Simulation summary

compound & space group & system & method & remark & electron-wind coefficient K = Z*$_{wind}$ ρ for current along the jump (negative for a push along the electron flow) [μΩ·cm] \\
\hline
pentatitanium trisilicide & P6$_{3}$/mcm & hop of a host Si atom into an adjacent Si vacancy, 3.97 Å jump with fractional vector 0.39, 0.61, 0 & r2SCAN + a wind-force scattering model & this method missed its lab check; may be far off, as the crystal has few carriers; not relaxed in its magnetic state; another atom leaves its site on the way; its sign is often wrong in transition metals & 68 \\